Simulation summary

tetragonal O3PbTi in P4mm, No. 99, hydrogen interstitial (H_i) by DD-RSH-CAM -> d_NN(H–O) at q = +1 0.95 Å, d_NN(H–O) at q = 0 0.96 Å, d_NN(H–Ti) at q = -1 1.65 Å
gas-phase reaction Ru(acac)3 + HF → RuF(acac)2 + Hacac, acac: acetylacetonato by transition-state theory on ωB97M(2)//PBE0-D3(BJ) (remark: not checked against measurements; the saddle lies below the separated products; the barrier from the reactants' complex may be much higher) -> log10 of the reaction frequency per molecule (s⁻¹) in 100 Pa of co-reactant at 200 °C -6.8, log10 of the reaction frequency per molecule (s⁻¹) in 100 Pa of co-reactant at 300 °C -5.1, log10 of the reaction frequency per molecule (s⁻¹) in 100 Pa of co-reactant at 400 °C -4.0
gaseous Ti(NH2)3, name: triamidotitanium by binary-encounter-Bethe (BEB) theory on Hartree-Fock orbitals with an ωB97M-V threshold (remark: not checked against measurements; Hartree-Fock's electronic state may differ from DFT's; may be too high, from the shift of the highest orbital) -> electron-impact ionisation rate coefficient for Maxwellian electrons at kT = 2 eV 1.7e-15 m³/s, electron-impact ionisation rate coefficient for Maxwellian electrons at kT = 3 eV 7.5e-15 m³/s, electron-impact ionisation rate coefficient for Maxwellian electrons at kT = 5 eV 3.1e-14 m³/s, electron-impact ionisation rate coefficient for Maxwellian electrons at kT = 10 eV 1.2e-13 m³/s
β-N4Si3, carbon substitutional on nitrogen (CN), site: N 2c (3-fold axis), charge state: -1, w/o free-carrier scattering, directional avg. by PBEsol (partly with r2SCAN force constants) + T-matrix and Boltzmann transport (remark: the same calculation in r2SCAN missed its lab check on dopants that give free carriers; the defect's scattering is probably a little low; the change in the bonds probably reaches beyond the atoms calculated; this method makes the pure crystal's conductivity far too high; a defect's relative effect may be much too large) -> critical defect concentration for a 10% drop in κ_L at 300 K 7.4e+19 cm^-3